DFT results

When Pd2PtCd2O8 (C2/m) is calculated with DFT-PBEsol, the onset of strong absorption (10 per μm) is 1.619 eV, the reflectance at 589 nm is 29.88 %, the refractive index at 589 nm is 3.139, the extinction coefficient at 589 nm is 0.881, the refractive index at 193 nm is 0.920 and the extinction coefficient at 193 nm is 1.460.

We ran r2SCAN+D3(BJ) on LiYO2 (P4/nmm) and found that its onset of strong absorption (10 per μm) is 5.551 eV, its reflectance at 589 nm is 10.39 %, its refractive index at 589 nm is 1.952, its extinction coefficient at 589 nm is 0.013, its refractive index at 193 nm is 2.335 and its extinction coefficient at 193 nm is 0.498.